Computed values

When ZrCl4 adsorbed on a full inhibitor layer of aniline (bound by aniline → C6H6N* + ½ H2; 2.7 per nm²) on clean W(110) surface (lateral cell area: 1.48 nm²) is calculated with r2SCAN+rVV10, the shortest Cl–H distance between the molecule and an inhibitor (Cl in the molecule, H in the inhibitor) is 2.32 Å, the shortest Zr–C distance between the molecule and an inhibitor (Zr in the molecule, C in the inhibitor) is 2.66 Å, the z(Zr, precursor) − z(top heavy atom, undisturbed layer) is 0.2 Å and the Bader charge of the adsorbate is -0.15 e.